Calculated properties

| Formula | Symmetry | System | Functional | ΔE_LDA vs. competing-phase mixture [meV/atom] |
|---|---|---|---|---|
| TaRu₄Al₃ | Im3̄m, cubic | compare: mixture | LDA against the same mixture relaxed again | 19 |